Calculated properties

When Bi2O2S (021) (Pnnm) on a RbYS2 (0001) (R-3m) substrate is calculated with r²SCAN+rVV10 with HSE06 band edges (remark: this method missed its lab check), the electron barrier from RbYS2 into Bi2O2S is -2.78 eV.

When the 189Os Mössbauer spectrum of Na2TlOsBr8 (P2/m) is calculated with r²SCAN+rVV10, the Mössbauer quadrupole coupling of osmium is 21.21 mm/s, the electric field gradient V_zz at Os is 29.8 ×10²¹ V/m² and the EFG asymmetry parameter η at the Os site is 0.76.

We ran r²SCAN + spin-orbit coupling on Mn3Al2Ge (Cmmm) and found that its magnetocrystalline anisotropy K is 0.016 MJ/m³ and its magnetocrystalline anisotropy energy is 0.0028 meV per magnetic atom.

When CsAu2AsSe4 (I222) is calculated with r²SCAN+rVV10, the magnitude of the Au quadrupole coupling constant is 571 MHz and the Au NQR frequency ν_NQR (highest line) is 289 MHz.

When Ba2Ag2Ga (C2/m) is calculated with DFT-r2SCAN, the net magnetic moment μ is 0.00 μ_B/atom.

When Nb2Fe3Pt4 (C2/m) is calculated with r²SCAN + spin-orbit coupling, the magnetocrystalline anisotropy K is 1.00 MJ/m³, the magnetocrystalline anisotropy energy is 0.28 meV per magnetic atom, the magnetocrystalline anisotropy field μ₀H_A is 3.5 T, the magnetic hardness parameter κ is 1.55 and the theoretical limit of the magnetic energy product (BH)_max is 103 kJ/m³.

We ran DFT-r2SCAN on Ba2NbN3 (C2/c) and found that its hole-polaron mass m_pol is 4.1 m₀.

When Co2ZnGe (Fm-3m) is calculated with r²SCAN + spin-orbit coupling, the Co orbital moment for magnetization along the c axis is 0.028 Bohr magnetons and the m_L(Co) with spins along the a direction is 0.035 Bohr magnetons.

We ran r²SCAN with HSE06 band edges on a vanadium substitutional on Y in YBi(PO4)2 (I-4m2) (under the most favorable growth conditions for the defect) (remark: further charges may be stable) and found that its energy of defect formation with the Fermi level at the gap centre is 1.40 eV.

When Ba5P3 (P63/mcm) is calculated with r²SCAN+rVV10, the hole eff. mass (ab plane) is 1.7 m₀ and the hole mass parallel to the c-axis is 14 m₀.

When Cr2MnGeN (I4/mcm) is calculated with r²SCAN + spin-orbit coupling, the Cr orbital moment for magnetization along the c axis is -0.001 Bohr magnetons, the Mn orbital moment for magnetization along the c axis is 0.016 Bohr magnetons, the m_L(Cr) with spins along the a direction is -0.009 Bohr magnetons and the m_L(Mn) with spins along the a direction is 0.011 Bohr magnetons.

We ran HSE06 + spin-orbit coupling on holes in Ge2As2Te5 (P-3m1) and found that its absolute Seebeck coefficient S(T = 900 K) at doping level N = 1e+18 cm⁻³ is -34 μV/K.

When interstitial In in Mg2InPN4 (Pmn21) (in equilibrium with the phases into which the crystal would decompose) is calculated with r²SCAN with HSE06 band edges (remark: further charges may be stable), the energy of defect formation with the Fermi level at the gap centre is 4.84 eV.

We ran DFT-r2SCAN on the 197Au Mössbauer spectrum of La2AgAu (Pm) and found that its electric quadrupole splitting at the gold nucleus is 2.15 mm/s, its electric field gradient V_zz at Au is 20.2 ×10²¹ V/m² and its EFG asymmetry parameter η at the Au site is 0.12.

When CuMg3Cl8 (C2/m) is calculated with r²SCAN+rVV10 shifted to the HSE06 gap, the E_onset (direct absorption, α = 10/μm) is 3.95 eV.

We ran DFT-HSE06 on N on O's site next to Sr on Zr's site in monoclinic ZrO2 (P21/c) and found that its binding energy (E_F at midgap, positive = bound) is -0.67 eV and its binding energy (E_F at the CBM, positive = bound) is -0.67 eV.